First-principles data

One N2 molecule in InGaZnO<sub>4</sub> glass (at one cell's bottleneck, centred 1.25 Å from the nearest atom of the undisturbed glass, closest contact N to O 2.21 Å) was studied in r2SCAN+rVV10 (remark: not checked against measurements; a learned potential made the glass; bonds of the glass change; what the saddle joins is unconfirmed; the barrier is only a lower bound for its path; a lower path may be missing), where its permeation energy barrier ΔE<sub>perm</sub> (top of the easiest pathway through the glass, with the free gas as zero) equals 3.92 eV, its percolation barrier for diffusion through the glass, measured from the deepest site equals 3.54 eV and its permeation-barrier zero-point correction ΔE<sub>ZPE</sub> equals 0.05 eV.

One H2O molecule in amorphous TiSi2O6 (at one cell's bottleneck, in a ring of 4 Ti, 5 Si and 9 O atoms, centred 1.92 Å from the nearest atom of the undisturbed glass, closest contact H to O 2.21 Å) was studied in r2SCAN+rVV10 (remark: not checked against measurements; a learned potential made the glass; a lower path may be missing), where its permeation energy barrier ΔE<sub>perm</sub> (top of the easiest pathway through the glass, with the free gas as zero) equals -0.10 eV, its percolation barrier for diffusion through the glass, measured from the deepest site equals 1.34 eV and its permeation-barrier zero-point correction ΔE<sub>ZPE</sub> equals 0.11 eV.